Relaxed structures from a DFT study of Ga on Hf's site near the interface of amorphous HfO2 on amorphous In3GaZn2O8

They can include metastable forms and reference structures, such as a clean host or a free molecule. Learned potentials proposed many of the starting structures, and made any amorphous part.

A periodic cell (Ga11Hf39In30O160Zn20, charge -1), relaxed in r2SCAN:
260
Lattice="11 0 0 0 11 0 0 0 26.6804" pbc="T T T"
O 5.232 3.399 0.056
In 1.732 9.256 0.235
O 4.403 5.912 0.345
O 5.06 0.021 0.579
Ga 0.827 4.109 0.73
O 3.51 8.356 0.765
In 9.587 1.883 0.942
O 10.491 5.41 0.938
O 0.497 7.729 1.066
Zn 5.022 1.842 1.162
O 7.04 5.417 1.369
Zn 6.919 7.509 1.36
O 8.87 7.423 1.593
In 9.553 9.489 1.717
O 7.332 9.778 1.661
O 0.564 2.646 1.917
O 0.672 10.198 1.874
In 1.82 0.959 1.976
Zn 5.77 4.157 2.048
O 1.96 5.074 1.955
In 3.64 6.581 2.125
In 4.81 9.547 2.086
In 8.862 5.321 2.341
Ga 0.724 6.45 2.391
O 9.251 0.474 2.484
O 3.504 2.154 2.453
O 6.389 2.311 2.547
Zn 7.225 0.474 2.63
O 9.123 3.254 2.769
O 5.397 7.643 2.777
O 3.057 10.445 2.993
Zn 3.029 3.847 3.27
O 2.085 7.347 3.326
O 4.624 5.029 3.363
O 10.499 5.952 3.672
In 1.463 9.25 3.698
O 5.669 10.738 3.686
Zn 4.14 0.914 3.893
O 10.22 9.137 3.872
Zn 7.68 2.626 3.962
In 10.977 3.422 3.98
O 0.657 1.31 4.283
O 7.893 5.643 4.262
In 9.91 0.166 4.515
In 5.776 6.535 4.616
In 9.222 7.42 4.648
O 1.848 3.984 4.766
O 7.945 0.712 4.887
O 7.257 8.094 4.912
In 6.589 9.919 5.391
O 3.45 1.389 5.566
O 7.043 3.131 5.717
O 9.779 3.682 5.654
O 3.831 6.912 5.664
O 1.821 9.309 5.761
Ga 8.081 4.691 5.888
In 1.492 1.158 6.249
In 2.592 5.276 6.212
O 6.297 5.529 6.372
O 4.711 9.713 6.41
O 10.614 0.045 6.525
Ga 3.324 8.461 6.518
O 9.884 7.933 6.552
Ga 4.221 0.425 6.948
In 7.616 1.442 6.924
Zn 5.479 3.603 6.889
Zn 0.294 9.176 6.977
O 7.481 10.373 7.222
O 5.559 1.572 7.425
O 3.805 4.251 7.509
O 8.796 5.317 7.494
O 0.998 5.528 7.475
In 10.561 3.98 7.678
O 2.689 0.3 7.932
O 0.821 2.257 7.94
Ga 9.125 7.065 7.944
O 9.05 2.323 8.086
Zn 6.33 6.082 8.178
O 2.812 8.084 8.258
In 10.276 0.573 8.574
O 6.314 4.084 8.816
O 7.516 7.572 8.752
O 0.469 9.758 8.861
Zn 1.456 6.719 8.97
In 7.011 9.692 9.111
O 10.399 7.019 9.287
Zn 5.413 1.317 9.438
Zn 2.112 1.919 9.362
In 2.613 9.779 9.527
In 4.292 4.458 9.563
O 4.962 10.383 9.602
O 7.276 1.192 9.734
In 8.001 3.35 9.759
O 10.035 4.229 9.809
O 5.256 6.431 9.831
O 9.037 10.025 9.751
O 3.968 2.436 9.887
O 2.63 5.642 10.238
Ga 10.497 8.791 10.26
O 10.421 1.197 10.528
O 1.328 8.022 10.704
O 2.303 0.439 10.751
Ga 9.791 5.897 10.781
In 6.999 7.059 11.006
In 3.746 7.182 11.125
O 1.642 2.949 11.195
O 7.994 5.252 11.17
O 6.634 9.087 11.18
In 8.525 0.56 11.277
O 9.157 7.651 11.336
In 10.595 3.025 11.608
O 3.537 9.147 11.601
Ga 5.139 10.123 11.576
O 8.485 2.688 11.78
Zn 0.756 0.376 11.858
In 3.551 1.91 11.935
O 4.052 4.068 12.088
In 2.021 4.777 12.112
O 10.795 9.684 12.08
O 5.424 0.886 12.239
O 10.863 5.235 12.179
O 5.389 6.752 12.546
In 1.343 8.345 12.787
Zn 8.044 4.212 12.912
In 9.128 8.782 13.11
O 8.065 10.681 13.06
O 10.806 1.49 13.162
O 2.584 6.581 13.175
Ga 4.979 5.091 13.271
O 2.603 0.981 13.569
O 5.209 9.844 13.678
O 6.392 4.083 13.804
O 10.713 7.498 13.877
O 1.219 3.909 13.958
Zn 5.874 8.037 13.99
O 7.723 7.664 14.058
Hf 6.357 0.415 14.236
Zn 3.381 10.36 14.342
O 9.208 4.573 14.411
Hf 10.979 5.583 14.386
Zn 9.781 0.687 14.698
Hf 1.179 2.013 14.699
O 2.251 8.759 14.662
O 4.31 5.285 15.004
O 5.195 1.922 15.102
O 8.076 0.425 15.412
Hf 3.139 6.989 15.351
O 0.487 10.917 15.379
Zn 8.294 6.702 15.573
O 10.43 2.395 15.671
O 4.904 7.963 15.674
Hf 5.814 3.886 15.784
O 1.495 5.898 15.826
O 2.465 2.357 16.227
O 5.847 10.752 16.177
O 10.009 5.945 16.253
O 3.115 10.709 16.289
O 7.483 2.798 16.378
Hf 9.265 3.847 16.431
O 6.943 5.449 16.38
Hf 1.368 9.727 16.691
Hf 4.34 1.189 16.863
O 7.655 7.949 17.029
Hf 5.823 8.925 17.205
Hf 7.802 0.914 17.337
O 2.503 7.819 17.265
O 4.644 3.398 17.352
O 10.816 8.281 17.379
O 0.162 4.097 17.574
Hf 0.677 6.413 17.665
O 9.498 10.684 17.662
Hf 2.043 3.31 17.913
O 9.253 2.076 18.242
O 8.645 4.637 18.201
O 5.95 1.273 18.323
Hf 7.097 6.008 18.348
Hf 9.054 8.801 18.334
O 5.328 7.38 18.434
O 4.501 9.895 18.512
O 7.235 10.024 18.512
O 1.297 10.671 18.479
O 3.369 1.865 18.687
O 2.217 5.172 18.714
O 0.906 2.138 19.128
Hf 10.498 0.554 19.241
O 5.993 4.801 19.336
Hf 10.079 3.664 19.429
O 8.404 7.158 19.438
Hf 3.633 8.145 19.402
Hf 5.24 2.994 19.466
O 10.726 5.849 19.485
O 1.528 7.709 19.742
O 10.023 9.479 20.001
Hf 5.905 10.705 20.031
Hf 2.501 0.688 20.129
O 6.833 2.43 20.508
O 4.521 1.039 20.744
O 9.834 1.934 20.694
O 8.718 4.482 20.7
Hf 1.569 5.766 20.66
O 3.654 6.552 20.666
O 2.73 9.723 20.741
O 5.083 9.022 20.889
O 0.635 0.181 21.024
O 0.49 3.989 21.05
Hf 9.363 6.313 21.121
O 4.298 3.687 21.173
Hf 0.713 9.066 21.221
O 7.328 10.632 21.356
O 2.298 1.925 21.758
O 0.164 6.954 21.869
Hf 7.518 3.479 21.992
O 8.102 7.58 21.973
Hf 0.285 2.137 22.124
Hf 4.416 5.498 22.265
O 6.435 5.191 22.383
O 2.291 5.605 22.565
Hf 3.932 9.139 22.591
Hf 8.241 9.492 22.628
Hf 4.169 2.157 22.681
O 2.009 8.544 22.803
O 10.285 9.326 22.825
O 8.929 5.379 23.039
O 4.24 0.04 23.133
O 6.231 2.3 23.25
O 8.986 2.649 23.216
O 4.776 7.371 23.254
O 0.622 0.685 23.749
O 4.117 4.052 23.706
Hf 7.318 6.617 23.745
O 0.475 3.274 23.831
Hf 1.4 6.875 23.856
O 8.72 0.004 24.038
O 7.247 8.583 24.07
Hf 9.744 4.234 24.531
Hf 7.601 1.603 24.625
O 3.245 1.827 24.581
Hf 10.461 10.251 24.726
O 10.975 5.927 24.917
O 3.717 9.209 24.851
O 6.155 0.16 25.018
O 5.806 5.864 25
O 2.873 6.338 25.079
O 0.641 8.512 25.206
Hf 4.131 0.112 25.254
Hf 1.187 1.91 25.273
O 8.042 3.466 25.418
O 8.462 6.205 25.46
Hf 4.599 7.481 25.614
Hf 3.869 4.449 25.659
O 10.846 0.614 26.213
O 10.599 3.157 26.201
Zn 6.929 4.8 26.226
O 9.387 9.171 26.248
O 2.183 3.565 26.266
Hf 10.048 7.177 26.349
O 2.405 0.326 26.53
O 6.098 8.484 26.536
O 7.921 1 26.621
Ga 6.883 10.283 26.568

A periodic cell (Ga11Hf39In30O160Zn20, net moment 1 μB), relaxed in HSE06:
260
Lattice="11 0 0 0 11 0 0 0 26.6804" pbc="T T T"
O 7.947 1.601 0.045
O 4.343 5.785 0.332
In 1.693 9.236 0.257
O 4.775 0.188 0.632
Ga 0.875 4.112 0.745
O 3.461 8.299 0.696
O 10.518 5.422 0.935
In 9.79 1.9 1.069
O 0.335 7.835 1.113
Zn 5.055 2.011 1.153
O 7.442 9.955 1.156
O 7.058 5.251 1.419
Zn 6.848 7.266 1.392
O 8.784 7.412 1.558
In 9.532 9.468 1.693
In 2.004 0.941 1.839
O 0.679 2.606 1.916
In 4.888 9.546 1.888
O 0.682 10.28 1.86
O 1.942 5.116 1.961
In 3.648 6.57 2.099
Zn 7.178 0.513 2.228
In 8.913 5.301 2.368
Ga 0.709 6.504 2.385
O 9.199 0.454 2.482
O 3.557 2.207 2.477
Zn 5.958 4.187 2.541
O 6.422 2.338 2.595
O 5.385 7.658 2.738
O 9.225 3.247 2.825
O 3.113 10.416 2.911
O 2.091 7.42 3.23
Zn 3.015 3.866 3.287
O 4.591 5.099 3.463
O 5.793 10.712 3.497
O 10.479 6.038 3.658
In 1.485 9.309 3.658
Zn 4.211 0.837 3.84
O 10.205 9.145 3.825
Zn 7.792 2.465 4.005
In 0.02 3.379 4.056
O 7.87 5.651 4.234
O 0.605 1.323 4.355
In 9.908 0.133 4.523
In 9.205 7.445 4.645
In 5.736 6.634 4.675
O 1.847 4.059 4.767
O 7.251 8.137 4.861
O 7.987 0.709 4.966
In 6.606 9.98 5.309
O 3.44 1.319 5.492
O 7.066 3.129 5.708
O 9.793 3.733 5.664
O 3.793 6.948 5.66
O 1.796 9.344 5.718
Ga 8.078 4.697 5.865
In 2.59 5.302 6.243
In 1.499 1.082 6.262
O 4.707 9.737 6.291
O 6.301 5.557 6.353
O 10.601 0.012 6.54
O 9.874 7.918 6.541
Ga 3.304 8.514 6.488
Ga 4.234 0.428 6.904
Zn 5.499 3.622 6.878
In 7.599 1.443 6.976
Zn 0.285 9.164 6.981
O 7.391 10.378 7.206
O 5.538 1.596 7.4
O 3.831 4.292 7.499
O 8.783 5.313 7.484
O 1.005 5.513 7.503
In 10.561 3.972 7.679
O 2.719 0.278 7.909
O 0.83 2.236 7.92
Ga 9.133 7.047 7.94
O 9.065 2.315 8.081
Zn 6.354 6.064 8.179
O 2.781 8.124 8.217
In 10.284 0.576 8.572
O 7.524 7.563 8.743
O 6.321 4.092 8.814
O 0.459 9.762 8.869
Zn 1.462 6.727 8.988
In 7.012 9.659 9.088
O 10.391 7.023 9.29
Zn 5.403 1.322 9.414
Zn 2.113 1.926 9.359
In 4.296 4.468 9.548
In 2.603 9.778 9.525
O 4.997 10.39 9.577
O 7.272 1.259 9.721
O 9.017 10.039 9.736
In 8.009 3.366 9.75
O 10.027 4.232 9.798
O 5.256 6.424 9.837
O 3.968 2.458 9.886
O 2.652 5.653 10.252
Ga 10.486 8.798 10.259
O 10.408 1.19 10.525
O 2.304 0.439 10.739
O 1.314 8.027 10.707
Ga 9.789 5.9 10.779
In 6.995 7.051 10.987
In 8.501 0.58 11.246
O 1.635 2.953 11.186
O 7.998 5.263 11.166
In 3.768 7.17 11.151
O 6.627 9.066 11.158
O 9.149 7.656 11.33
O 3.557 9.138 11.542
Ga 5.147 10.123 11.539
In 10.597 3.019 11.585
Zn 0.745 0.374 11.843
O 8.501 2.701 11.766
In 3.551 1.91 11.921
O 4.034 4.058 12.112
In 2.021 4.772 12.103
O 10.792 9.676 12.085
O 5.412 0.874 12.223
O 10.864 5.226 12.168
O 5.403 6.737 12.553
In 1.311 8.311 12.783
Zn 8.035 4.205 12.904
O 8.05 10.694 13.021
In 9.113 8.792 13.086
O 10.823 1.505 13.159
O 2.593 6.585 13.163
Ga 4.966 5.084 13.277
O 2.616 1 13.563
O 5.199 9.849 13.674
O 6.384 4.082 13.803
O 1.226 3.923 13.948
O 10.692 7.482 13.86
Zn 5.869 8.043 13.982
O 7.728 7.744 14.11
Hf 6.361 0.405 14.211
Zn 3.37 10.362 14.332
O 9.189 4.588 14.415
Hf 10.965 5.569 14.368
O 2.232 8.761 14.647
Zn 9.793 0.724 14.704
Hf 1.192 2.025 14.683
O 4.316 5.293 15.013
O 5.213 1.916 15.1
Hf 3.129 6.991 15.344
O 8.079 0.438 15.389
O 0.498 10.945 15.397
Zn 8.29 6.711 15.575
O 10.444 2.435 15.662
O 4.892 7.967 15.675
Hf 5.823 3.888 15.776
O 1.482 5.901 15.81
O 2.468 2.366 16.229
O 5.87 10.757 16.188
O 10.008 5.941 16.252
O 3.127 10.706 16.294
O 7.485 2.796 16.389
Hf 9.255 3.856 16.435
O 6.961 5.435 16.39
Hf 1.377 9.727 16.679
Hf 4.348 1.202 16.848
O 7.645 7.924 17.072
Hf 5.816 8.921 17.202
Hf 7.789 0.905 17.316
O 4.667 3.383 17.347
O 2.476 7.815 17.251
O 10.8 8.28 17.388
O 0.145 4.105 17.594
Hf 0.651 6.405 17.634
O 9.474 10.676 17.672
Hf 2.025 3.307 17.908
O 9.252 2.072 18.241
O 8.646 4.648 18.22
O 5.949 1.26 18.329
Hf 9.047 8.8 18.349
Hf 7.09 6.011 18.354
O 5.319 7.379 18.437
O 4.505 9.88 18.533
O 7.225 10.015 18.519
O 1.296 10.664 18.479
O 3.369 1.881 18.681
O 2.188 5.176 18.702
O 0.904 2.129 19.124
Hf 10.491 0.559 19.228
O 5.996 4.792 19.336
Hf 10.066 3.669 19.429
Hf 3.648 8.139 19.423
Hf 5.247 2.984 19.451
O 10.705 5.875 19.506
O 8.362 7.176 19.5
O 1.539 7.724 19.773
O 10.029 9.479 20.003
Hf 5.9 10.687 20.027
Hf 2.5 0.673 20.09
O 6.823 2.416 20.53
Hf 1.548 5.774 20.633
O 3.648 6.522 20.645
O 4.514 1.016 20.728
O 9.837 1.937 20.696
O 8.726 4.487 20.734
O 2.735 9.726 20.767
O 5.077 9.008 20.912
O 0.639 0.184 21.003
O 0.499 3.984 21.032
Hf 9.323 6.329 21.138
O 4.306 3.667 21.155
Hf 0.725 9.075 21.202
O 7.339 10.604 21.36
O 2.31 1.899 21.736
O 0.13 6.969 21.883
Hf 7.509 3.47 21.996
Hf 0.316 2.135 22.081
O 8.055 7.579 22.093
Hf 4.396 5.469 22.231
O 6.417 5.175 22.401
O 2.271 5.634 22.538
Hf 3.933 9.154 22.62
Hf 8.235 9.502 22.645
Hf 4.162 2.119 22.66
O 1.989 8.571 22.838
O 10.251 9.358 22.795
O 8.877 5.349 23.079
O 4.365 0.03 23.156
O 6.218 2.288 23.284
O 8.931 2.625 23.253
O 4.775 7.36 23.268
O 4.046 4.022 23.635
O 0.61 0.676 23.72
O 0.456 3.248 23.812
Hf 7.28 6.549 23.793
Hf 1.349 6.874 23.813
O 8.686 10.975 24.106
O 7.273 8.611 24.229
Hf 9.755 4.188 24.538
Hf 7.551 1.602 24.635
O 3.243 1.786 24.562
Hf 10.498 10.253 24.678
O 10.926 5.921 24.895
O 3.797 9.223 24.859
O 5.753 5.788 24.99
O 2.802 6.303 25.05
O 6.301 0.045 25.203
O 0.586 8.505 25.237
Hf 4.208 0.123 25.316
Hf 1.184 1.884 25.26
O 8.046 3.453 25.453
O 8.401 6.197 25.494
Hf 3.863 4.35 25.598
Hf 4.483 7.386 25.571
Ga 7.255 9.529 25.971
O 9.235 9.104 26.097
O 10.757 0.61 26.178
O 10.649 3.174 26.212
O 2.204 3.488 26.292
Zn 6.769 4.643 26.289
Hf 10.004 7.124 26.336
O 2.3 0.27 26.407
O 5.28 3.204 26.375
O 6.026 8.231 26.6

A periodic cell (Ga11Hf39In30O160Zn20, charge -1), relaxed in HSE06:
260
Lattice="11 0 0 0 11 0 0 0 26.6804" pbc="T T T"
O 7.984 1.452 0.071
O 4.327 5.79 0.34
In 1.723 9.243 0.276
O 4.836 0.222 0.656
Ga 0.861 4.12 0.733
O 3.523 8.34 0.72
O 10.494 5.414 0.928
In 9.747 1.918 1.023
O 0.416 7.788 1.102
Zn 4.904 2.069 1.168
O 7.275 9.792 1.25
O 7.076 5.28 1.38
Zn 6.881 7.318 1.387
O 8.828 7.419 1.598
Zn 7.166 0.655 1.741
In 9.473 9.48 1.723
In 1.922 0.938 1.889
O 0.625 2.623 1.907
O 0.655 10.249 1.87
O 1.937 5.113 1.958
In 4.958 9.595 1.958
In 3.656 6.602 2.1
In 8.907 5.283 2.368
Ga 0.718 6.491 2.402
O 9.163 0.442 2.452
O 3.477 2.213 2.509
O 6.369 2.36 2.526
Zn 5.945 4.216 2.461
O 5.406 7.657 2.748
O 9.177 3.231 2.841
O 3.088 10.423 2.916
Zn 2.993 3.903 3.289
O 2.1 7.398 3.267
O 4.592 5.102 3.444
O 5.761 10.773 3.547
O 10.483 6.011 3.665
In 1.482 9.291 3.662
O 10.204 9.134 3.843
Zn 4.183 0.85 3.853
Zn 7.692 2.354 3.94
In 10.987 3.379 4.039
O 7.874 5.658 4.237
O 0.602 1.317 4.327
In 9.895 0.137 4.484
In 9.195 7.435 4.639
In 5.741 6.625 4.671
O 1.819 4.052 4.774
O 7.244 8.133 4.898
O 7.999 0.699 4.99
In 6.597 9.992 5.284
O 3.415 1.327 5.512
O 7.051 3.107 5.678
O 9.798 3.727 5.678
O 3.795 6.933 5.676
O 1.793 9.328 5.726
Ga 8.077 4.663 5.841
In 2.578 5.293 6.24
In 1.479 1.087 6.254
O 6.291 5.528 6.344
O 4.698 9.727 6.314
O 10.596 0.015 6.525
O 9.875 7.899 6.539
Ga 3.303 8.501 6.495
Ga 4.22 0.419 6.905
Zn 5.49 3.61 6.854
In 7.593 1.439 6.964
Zn 0.269 9.164 6.965
O 7.372 10.374 7.207
O 5.528 1.588 7.399
O 3.82 4.272 7.49
O 8.76 5.298 7.478
O 1.001 5.503 7.514
In 10.551 3.966 7.681
O 2.706 0.278 7.92
O 0.816 2.229 7.924
Ga 9.126 7.029 7.932
O 9.051 2.304 8.086
Zn 6.366 6.04 8.168
O 2.782 8.112 8.228
In 10.274 0.567 8.565
O 7.519 7.548 8.743
O 6.315 4.077 8.813
O 0.447 9.752 8.862
Zn 1.456 6.723 8.99
In 6.999 9.646 9.078
O 10.379 7.009 9.29
Zn 5.396 1.314 9.406
Zn 2.112 1.909 9.352
In 4.29 4.458 9.533
In 2.595 9.77 9.522
O 4.987 10.384 9.584
O 7.26 1.255 9.738
O 9.005 10.028 9.735
In 8 3.351 9.755
O 10.018 4.22 9.8
O 5.255 6.41 9.831
O 3.962 2.45 9.888
O 2.65 5.643 10.251
Ga 10.474 8.787 10.253
O 10.4 1.176 10.523
O 2.298 0.426 10.744
O 1.302 8.02 10.702
Ga 9.782 5.887 10.779
In 6.991 7.039 10.981
In 3.771 7.158 11.148
In 8.494 0.565 11.248
O 1.629 2.943 11.182
O 7.992 5.251 11.171
O 6.617 9.054 11.152
O 9.141 7.644 11.331
O 3.552 9.124 11.544
Ga 5.141 10.114 11.541
In 10.593 3.005 11.587
Zn 0.737 0.362 11.843
O 8.5 2.689 11.774
In 3.546 1.902 11.92
O 4.028 4.045 12.119
In 2.018 4.76 12.1
O 10.784 9.665 12.082
O 5.406 0.865 12.23
O 10.86 5.214 12.166
O 5.402 6.726 12.553
In 1.311 8.302 12.776
Zn 8.033 4.193 12.912
O 8.044 10.679 13.024
In 9.111 8.779 13.087
O 10.826 1.492 13.163
O 2.591 6.573 13.154
Ga 4.961 5.074 13.281
O 2.619 0.995 13.567
O 5.202 9.841 13.679
O 6.38 4.072 13.807
O 1.226 3.909 13.945
O 10.692 7.469 13.856
Zn 5.867 8.031 13.985
O 7.727 7.73 14.111
Hf 6.358 0.4 14.22
Zn 3.371 10.358 14.339
O 9.19 4.572 14.419
Hf 10.964 5.556 14.368
O 2.239 8.755 14.63
Zn 9.8 0.714 14.713
Hf 1.197 2.014 14.692
O 4.314 5.289 15.016
O 5.211 1.909 15.11
Hf 3.123 6.99 15.342
O 8.082 0.436 15.391
O 0.504 10.935 15.403
Zn 8.292 6.704 15.581
O 10.45 2.428 15.662
O 4.89 7.961 15.678
Hf 5.822 3.884 15.786
O 1.482 5.887 15.802
O 2.468 2.357 16.24
O 5.872 10.757 16.196
O 10.01 5.932 16.25
O 3.131 10.701 16.298
O 7.486 2.794 16.39
Hf 9.262 3.844 16.45
O 6.957 5.435 16.39
Hf 1.382 9.723 16.7
Hf 4.353 1.196 16.869
O 7.65 7.923 17.071
O 2.455 7.812 17.225
Hf 5.818 8.917 17.205
Hf 7.798 0.905 17.322
O 4.665 3.373 17.35
O 10.796 8.275 17.395
O 0.155 4.105 17.599
Hf 0.654 6.397 17.635
O 9.479 10.679 17.679
Hf 2.041 3.308 17.92
O 9.264 2.085 18.22
O 8.649 4.653 18.224
O 5.969 1.264 18.35
Hf 7.097 6.016 18.355
O 5.325 7.387 18.444
Hf 9.05 8.8 18.361
O 4.513 9.883 18.532
O 7.228 10.011 18.512
O 1.302 10.662 18.487
O 3.384 1.879 18.698
O 2.196 5.182 18.702
O 0.922 2.131 19.127
Hf 10.505 0.566 19.229
O 5.981 4.805 19.313
Hf 10.066 3.678 19.445
Hf 5.269 2.993 19.48
O 10.715 5.885 19.507
O 8.364 7.18 19.5
Hf 3.673 8.148 19.465
O 1.57 7.735 19.787
O 10.038 9.479 20.009
Hf 5.905 10.685 20.029
Hf 2.507 0.699 20.13
O 6.84 2.469 20.571
Hf 1.559 5.777 20.642
O 4.535 1.021 20.746
O 9.842 1.938 20.669
O 8.729 4.492 20.748
O 3.672 6.516 20.656
O 2.745 9.747 20.788
O 5.079 9.009 20.92
O 0.636 0.194 21.011
O 0.501 3.987 21.038
O 4.31 3.672 21.164
Hf 9.325 6.338 21.153
Hf 0.736 9.085 21.215
O 7.362 10.611 21.33
O 2.318 1.897 21.772
O 0.144 6.979 21.88
Hf 0.284 2.137 22.114
Hf 7.548 3.463 22.076
O 8.06 7.603 22.085
Hf 4.42 5.469 22.253
O 6.438 5.178 22.407
O 2.282 5.65 22.541
Hf 3.94 9.164 22.646
Hf 8.267 9.529 22.635
Hf 4.199 2.118 22.682
O 10.279 9.37 22.806
O 1.999 8.582 22.852
O 8.904 5.398 23.072
O 4.375 0.032 23.176
O 9.101 2.611 23.193
O 6.262 2.261 23.317
O 4.798 7.379 23.275
O 4.05 4.013 23.634
O 0.633 0.679 23.729
O 0.555 3.266 23.816
Hf 7.284 6.58 23.81
Hf 1.354 6.883 23.82
O 8.715 0.003 24.103
O 7.319 8.652 24.205
Hf 9.802 4.196 24.491
O 3.285 1.79 24.595
Hf 10.508 10.28 24.701
Hf 7.597 1.601 24.764
O 10.934 5.945 24.905
O 3.793 9.225 24.874
O 5.726 5.765 24.967
O 2.8 6.296 25.045
O 6.307 0.022 25.212
O 8.009 3.604 25.192
Hf 4.23 0.12 25.347
Hf 1.221 1.898 25.261
O 0.579 8.525 25.256
O 8.397 6.323 25.499
Hf 3.879 4.356 25.598
Hf 4.483 7.383 25.583
Ga 7.26 9.512 25.98
O 10.817 0.629 26.182
O 10.643 3.191 26.178
O 9.233 9.166 26.172
O 2.219 3.494 26.316
Zn 6.812 4.65 26.251
O 5.294 3.222 26.396
Hf 10.025 7.145 26.355
O 2.339 0.274 26.452
O 6.101 8.12 26.485
